With RPBE//r2SCAN+rVV10, we obtain for the reaction SiH3CH3(g) → SiH2CH3* + H* (dissociative adsorption) at two neighbouring rebonded atoms at a step's foot (bare Si and bare Si) on clean Si(001)-(2×1) surface with rebonded SB step edges (4.73 nm² supercell) (remark: not checked against measurements; other bonds change too; the steps were kept buckled, though a level form with spins is lower in some methods) an adsorption energy before reaction (negative if bound) of -0.03 eV.